Compound  Symmetry  Method  net magnetization [μB/atom]
NaIn2Se2  #166  r2SCAN+rVV10  0.00